DFT results

formula	system	method	remark	shift of the highest occupied level from its position in the polar Pca2_1 film, using anion alignment [eV]	ΔE<sub>CBM</sub> vs polar Pca21 film (anion alignment) [eV]
t-ZrO<sub>2</sub>:Nd (P42/nmc) with 6.25% Nd on the cation sublattice and 1.56% charge-compensating V_O on the O sublattice	polar-phase (111) in-plane lattice, ε<sub>∥</sub> = -2%, this phase in its lowest-energy epitaxial orientation, single quasirandom Zr<sub>30</sub>Nd<sub>2</sub>O<sub>63</sub> supercell	HSE06 on r2SCAN+rVV10 geometries	not checked against measurements; 4f levels left out	-0.07	0.38
t-phase HfO<sub>2</sub> (space group P42/nmc) with 6.25 cation% La and 6.25 cation% Ta	polar-phase (001) in-plane lattice, ε<sub>∥</sub> = -2%, this phase in its lowest-energy epitaxial orientation, single quasirandom Hf<sub>28</sub>La<sub>2</sub>Ta<sub>2</sub>O<sub>64</sub> supercell	HSE06 on r2SCAN+rVV10 geometries	not checked against measurements; the tetragonal cell is distorted, and is tetragonal only on average	-0.20	0.05